DFT results

Compound; Symmetry; Case; Theory; Remark; Result
β-Si3N4; P6_3/m; Br_N, 2c site (1/3, 2/3, 0.25); DD-RSH-CAM; further charges may be stable; "zero phonon line (electron capture at charge +2) 3.73 eV; relaxation energy (electron capture at charge +2) 2.55 eV; mean phonon energy (electron capture at charge +2) 26 meV; lower bound on the Huang Rhys factor (electron capture at charge +2) 96.4; classical barrier to nonradiative capture (electron capture at charge +2) 0.14 eV; emission peak if radiative (electron capture at charge +2) 1.19 eV"
Lu1.3Bi0.7Sn2O7; Fd-3m; random alloy; r2SCAN; -; "mixing energy -1.3 meV/atom; interaction parameter -0.031 eV per shared site; density 8.46 g/cm³; volume above Vegard's law 0.6 %"
SbAs3Se6; P2_1/m; Se_i; r2SCAN+rVV10 with HSE06 band edges; -; "zero phonon line (hole capture at charge -2) 0.48 eV; relaxation energy (hole capture at charge -2) 0.27 eV; mean phonon energy (hole capture at charge -2) 14 meV; lower bound on the Huang Rhys factor (hole capture at charge -2) 19.5; classical barrier to nonradiative capture (hole capture at charge -2) 0.04 eV"
CuAu-I ordered In0.5Ga0.5As; -; Be_Ga-H_i pair, atomically ordered alloy; HSE06; -; net spin moment (charge 0) 0 μB
Ce3S4; I-43d; -; r2SCAN; -; net magnetic moment 0.57 μB per atom
Ca2Sb2O7; Imma; Ca vacancy, site 4c at 0.25 0.25 0.25, in the growth that favours it most; r2SCAN with HSE06 band edges; -; "formation energy with Fermi level at valence band top (charge +3) 1.39 eV; formation energy with Fermi level at valence band top (charge -1) 5.01 eV; formation energy with Fermi level at valence band top (charge -2) 6.72 eV"
CaLaGa3S7; P2_1; Ho_Ca; r2SCAN with HSE06 band edges; -; emission width at 300 K (hole capture at charge -1) 0.56 eV
calcium titanate-type MgAl2O4(0 0 1); -; top layer MgO, then O, from the bulk band edges; r2SCAN; -; electron affinity 0.50 eV
CuAuF4(1 0 0); P-1; top layer half a layer of Cu, then F, from the bulk band edges; r2SCAN; -; ionization potential 6.94 eV
LiNbO3-type ZnSnO3; -; Sn_Zn; DD-RSH-CAM; further charges may be stable; "transition level above valence band (+2/+1) 4.32 eV; transition level below conduction band (+2/+1) 0.05 eV; transition level above valence band (+1/0) 4.36 eV; transition level below conduction band (+1/0) 0.01 eV"
Mg2Ni3Si Laves phase(0001); -; top layer half a layer of Si, then Mg; r2SCAN; -; work function 3.72 eV
orthorhombic perovskite PrInO3; -; Mg_Pr, growth conditions most conducive to defect formation; r2SCAN with HSE06 band edges; -; "formation energy with Fermi level at valence band top (charge +1) 2.16 eV; formation energy with Fermi level at valence band top (charge 0) 2.53 eV; formation energy with Fermi level at valence band top (charge -1) 3.30 eV"